Computed values

crystal, space group, system, experimental value, functional, remark, calculated energy gap [eV]
MnSeSN3Cl2, P-1, -, -, vdW-DF, -, 0.7
BaTa2O6 (barium metatantalate), C2/m, -, BaTa2O6 (orthorhombic): band gap = 4.1 eV, DD-r2SCANH, -, 6.7
B-ditantalum pentoxide, -, "under uniaxial strain of +2.25% in the [100] direction, other dimensions fixed", unstrained Ta2O5 (phase not stated): band gap = 4.0 eV, evGW0@r2SCAN, -, 4.7
Pb6SSe4Te, Cm, at 4.5 GPa, -, hybrid DFT (HSE06), -, 0.6
C4H9NO2Se, P-1, -, -, evGW@r2SCAN, -, 7.6
YNbSe4, C2/c, +0.75% equibiaxial strain in (100), -, hybrid DFT (HSE06), -, 0.5
CaNb2S6, C2/m, "-3% uniaxial strain along [100], other dimensions held", -, BLYP, -, 0.8
HfTaS2Se2, -, freestanding sheet, -, r2SCAN+SOC, -, 0.0
CaAl2O4, P21/m, -, -, hybrid DFT (HSE06), -, 6.9
Mg4Ag2Au4InPb, P2/m, -, -, hybrid DFT (HSE06), -, 0.0
Si3GeO8, Immm, -, -, hybrid DFT (HSE06), -, 6.1
α-cristobalite GeO2, P41212, -0.8% uniaxial strain along [110], "unstrained GeO2 (rutile, P42/mnm): band gap = 4.68 eV", B3PW91, -, 5.6
Ga3Al2P4As, R3m, +1.5% biaxial strain in the (0001) plane, -, PBE0, -, 2.7
Mn2CrTiS6, R3, -, -, hybrid DFT (HSE06), not the ground state, 0.0
CrGeO3, Pmma, spin polarization neglected, -, hybrid DFT (HSE06), -, 0.0
Co5PtAl6, Cmmm, -, -, SCAN+rVV10, -, 0.0